PBEsol ΔSCF on r2SCAN+rVV10 geometries predicts that a surface Al atom (bonded to 6 Ni and 2 Al, and to N of the adsorbate; 0.3 Å above the adsorbate-free surface's top heavy atom) beside intact adsorbed NMe3 on bare NiAl(110) (coverage 1.08 per nm²) (remark: its lab check passed, but had no case like this; its calibration, in a metal, may not carry over) has an Al 2p3/2 core-level binding energy (CLBE, Fermi-level reference, aligned to one measured peak) of 72.76 eV.
r2SCAN ΔSCF predicts that an O atom (neighbours In at 2.15 Å (which has 6 O), In at 2.18 Å (5 O), In at 2.24 Å (4 O), In at 2.42 Å (5 O); 2.91 Å from the defect) at an O vacancy holding one H (charge +1; as H on metal; the missing O was bonded to 3 In; nearest metals In at 1.9 Å, In at 2.0 Å, In at 2.9 Å, In at 3.6 Å and In at 3.7 Å) in amorphous form of In2O3 (remark: not checked against measurements; a learned potential made the glass; without the cell's charged background, about 0.2 eV higher per unit of positive charge) has an O 1s binding energy relative to the average for oxygen in the defect-free film of 0.31 eV.
PBE0-D3(BJ)//ωB97X-D3(BJ) predicts that the gas-phase dissociative ionization e⁻ + AlH(nBu) → Al(nBu) + H⁺ + 2 e⁻ (remark: not checked against measurements) has a 0 K thermochemical threshold energy of 15.73 eV.
DLPNO-CCSD(T)/CBS//B3LYP-D4 plus ωB97M-V/SMD solvation with no outer waters predicts that C6H4NO2⁻ binding to [Ga(H2O)6]³⁺ in water to give [Ga(C6H4NO2)(H2O)4]²⁺ with release of 2 H2O (ligand, in any protonation state: picolinate) (remark: the same calculation in ωB97M-V/SMD missed its lab check; the method's mean absolute error on like measurements is 9.5 log units) has a base-10 logarithm of the binding constant K at 25 °C of 21.3.
r2SCAN+rVV10 predicts that a vacuum-separated Hf0.5Zr0.5O2 (001) slab containing 2 cation planes and constructed from the non-centrosymmetric orthorhombic structure (space group Pca2_1) (c as the polar axis, Hf layers alternating with Zr layers, each surface carrying 2 adsorbed H2O per 26 Å²) (remark: not checked against measurements; it may have no barrier to the lower form; sensitive to the arrangement of H; only metastable; the k-mesh can miss a band edge) has an ionisation potential at the positive polar surface of 5.46 eV, an ionization energy of the negative polar surface of 5.78 eV, an EA of the positively polarized surface of 0.93 eV, an electron affinity (negative polarization face) of 1.25 eV and a computed E_gap (counting any surface states) of 4.53 eV.
DFT-PBEsol gives a single Mo adatom on one layer of pseudomorphic Al on Ru(0001) (remark: the same calculation in r2SCAN+rVV10 missed its lab check on metal adatoms; functionals disagree on its spin; the added element's arrangement is assumed) an adsorption energy referenced to the isolated gas-phase atom (negative if bound) of -3.625 eV.
ωB97M-V//ωB97X-D3(BJ) gives the gas-phase dissociative electron attachment e⁻ + ZnMe(SMe) → ZnMe⁻ + SMe (remark: not checked against measurements) a 0 K thermochemical threshold energy of 2.58 eV.
r2SCAN+rVV10 with PBEsol's Born charges and ε∞ gives a perovskite SrHfO3 supercell of 8 formula units with 2 Sr replaced by Y and another 1 Sr removed (lowest-energy configuration found, zero stress, space group Pm, pseudocubic axes a ≤ b ≤ c, single-domain response at 0 K and constant strain) (remark: not checked against measurements) a dielectric constant along a between fields of ±1 MV/cm of 26.2, a field-induced polarization along a at 1 MV/cm (stiffer sense) of 2.22 μC/cm², an ESD at 1 MV/cm along a (stiffer bias polarity) of 1.11 J/cm³, a change in a-axis polarization from 0 to 1 MV/cm for the field polarity with the larger response of 2.24 μC/cm² and a capacitive energy density at an a-axis electric field of 1 MV/cm with the softer polarity of 1.11 J/cm³.
r2SCAN+rVV10//rev-vdW-DF2 predicts that the reaction NH3* + I* → NH2* + HI* on Al-terminated θ-CuAl2(001) (remark: the same calculation in rev-vdW-DF2 missed its lab check; the barrier may be too low, as DFT didn't follow the whole path; a lower minimum lies just before the saddle) has an activation barrier from reactants adsorbed at infinite separation of 2.10 eV.
r2SCAN+rVV10 gives SiF4 adsorbed on Cl-terminated Si(100)-(2×1) with one Cl per dimer atom (coverage 0.85 × 10¹⁴ cm⁻², molecular state) a Q_Bader(adsorbate), net of -0.02 e and a vacuum level shift ΔE_vac due to adsorption of 0.05 eV.
hybrid DFT (HSE06) predicts that oxygen vacancy (V_O) in amorphous indium gallium zinc oxide with In:Ga:Zn = 1:1:2 (sample #1 (162 atoms), Fermi level at the CBM, relative to ½O2) (remark: a learned potential made the glass; not checked against measurements) has an E_f at the most stable site (q = 0) of 2.14 eV.
transition-state theory on r2SCAN+rVV10 gives the reaction Ru(dmbd)(CO)3 → Ru(dmbd)(CO)2* + CO (Ru(dmbd)(CO)3 = tricarbonyl(2,3-dimethylbutadiene)ruthenium) at a full inhibitor layer of acetic acid (bound by AcOH + OH* → C2H3O2* + H2O; 0.7 per nm²) on amorphous SiO2 with a methylated surface, used as a model of SiOCH, having 2.8 Si-CH3 and 1.4 OH per square nanometer (surface cell area 1.45 nm², p = 10 Pa) (remark: not checked against measurements; an unconfirmed saddle; one patch of a glass that a learned potential made; the slab may have a lower form; with estimated vibrations) a log10(r_net / s⁻¹) per site at 150 °C, competing reactions neglected of -14.8, a log10(r_net / s⁻¹) per site at 250 °C, competing reactions neglected of -12.3 and a log10(r_net / s⁻¹) per site at 350 °C, competing reactions neglected of -10.6.